Calculated properties

Calculations on a complex of hydrogen with silicon-site nitrogen close to where Al2O3 meets (001)-oriented Si (3.5 Å into the Si from interface 1, the upper (001) face of Si against Al2O3) with r2SCAN (remark: one site in one model; the passivant doesn't stay bonded at the defect; this method missed its lab check) yield a r(Si-H) at charge 0 of 1.478 angstrom, a harmonic Si-H bond-stretching frequency, q = 0 of 2235 cm-1, an anharmonic ν̃(Si–H) stretch, charge state 0 of 2147 cm-1, a harmonic Si–deuterium stretch wavenumber, q = 0 of 1608 cm-1 and an anharmonic stretch wavenumber of the Si-D bond, charge 0 of 1563 cm-1. With HSE06, we obtain for Si-site Ge complexed with N-site C in beta-silicon nitride (charge 0, spin 1/2, on the N site with 3 Si at a mean 1.73 Å, about Cs symmetry, nucleus: Si with 3 N at 1.73 Å and 1 C at 1.80 Å, 1.8 Å from the atom with the most spin, mean of 2 alike) (remark: the isotropic part lacks core polarization) a weakest principal silicon-29 hyperfine coupling of 35.0 MHz, a ²⁹Si A-tensor principal component of second-largest magnitude of 38.0 MHz and a largest-magnitude principal component of A(²⁹Si) of 39.7 MHz. With PBEsol, we obtain for Mn on a lattice site in gold (Au) [Fm-3m] a local magnetic moment of the Mn defect atom, positive when parallel to the cell's total moment of 4.03 Bohr magnetons. Calculations on the reaction H2O(g) → OH* + H* (dissociative adsorption) at neighbouring atoms of two dimers in one row (bare Ge and bare Ge) on clean Si(001)-2×1 (2.36 nm² cell) with r2SCAN+rVV10 (remark: not checked against measurements; a state with two lone dangling bonds may have a lower, spin-polarized form) yield an energy of reaction, from isolated reactants to product of -1.18 eV.